DFT results

compound & system & method & lower end of the Ir–Ir bond-length range [Å] & longest Ir–Ir bond length [Å] & substrate–adsorbate bond distance d(Ir–F) [Å] \\
\hline
Ir(111), with a quarter layer of O in fcc hollows (2×2) & surface Ir atom (bonded to 9 Ir, and to F of the adsorbate; 1.3 Å below the adsorbate-free surface's top heavy atom) beside intact adsorbed SiMe3F, coverage 0.98 per nm² & r2SCAN+rVV10 & 2.68 & 2.72 & 2.36 \\